First-principles data

A neutral phosphorus vacancy defect (Vac$_{P}$) in B2 N1 P1 (R3m) (28-atom cell) was studied in DFT (r2SCAN) (remark: doubtful), where its largest spin moment on one atom equals 0.390 μB.
Al3 Ga2 Sb5 (C2) was studied in PET-OMAD-S (machine-learned potential), where its volume equals 28.9 Å³ per atom.
Within DFT-PBE, the (110) surface of Ga1 In1 N2 (I$\bar{4}$2d) (3.4 Å film) is found to have a mean distance to the nearest neighbour of 1.908 Å, a distance between the film's outermost nuclei of 1.931 Å and a shortest distance between two atoms of 1.858 Å.
Within PBE0@PBE, B1 In1 P1 Sb1 (P3m1) is found to have a calculated band gap of 1.43 eV.